compound  space group  method  mean distance between the titanium site and the 8 closest atoms [Å]
Nb2TiRe  P2/m  GGA-PBEsol  2.772
TiW3  P2/m  GGA-PBE  2.756
TiSeTe  Pm  PBE+D3(BJ)  2.860
W3Ti2  C2/m  GGA-PBEsol  2.734